formula; space group; method; bulk modulus [GPa]
SrRuFeGe2; I-4m2; PBEsol; 91
RhNiCu2; I-4m2; PBEsol; 209
Tl2Pb2Se3; No. 12; PET-MAD-S 1.6 (machine-learned potential); 19
MoWRu4Ni4; No. 38; PBEsol; 284
CuAg3Ge2S6; No. 1; PET-OMAD-S (machine-learned potential); 64
NbCl3Br; No. 12; r2SCAN+D3(BJ); 18
Zr2V3Ir; No. 166; PBEsol; 191
BaSr3S2H4; No. 8; PET-MAD-S 1.6 (machine-learned potential); 43
Ba3SnN; No. 194; PBEsol; 25
Au3Ag2In; P2/m; PBEsol; 131
Hf2NbIr9; No. 164; HSE06; 325
Mo8Rh4Al3Ni; I4/mmm; PET-OMat-S (machine-learned potential); 214
ScZnIn2; No. 63; PBEsol; 74
MgZn2NiO4; Cmmm; PBEsol; 186
CrTiZrN3; I4mm; PBEsol; 253
KAgSe; No. 129; PET-MAD-S 1.6 (machine-learned potential); 29
Pd8Cu3; C2/m; MEAM (force field); 185
Na6MgSn2; C2/m; PBEsol; 16
ZrV2Mn; No. 71; PBEsol; 175
Sc2TaB2; No. 15; PET-OMat-S (machine-learned potential); 99
AlGa4Sb3Se3; Pmm2; PET-OMat-S (machine-learned potential); 32
NbMoN2; No. 194; PET-MAD-S 1.6 (machine-learned potential); 270
Co3PdNi; No. 160; r2SCAN; 206
WPt4Cu3; I4/mmm; PBEsol; 240